DFT results

We ran B2GP-PLYP-D3(BJ)//ωB97X-D3(BJ) on the unimolecular decomposition of AlClI(g) to AlCl(g) and I(g) (remark: not checked against measurements) and found that its bond cleavage energy at 0 K is 1.62 eV.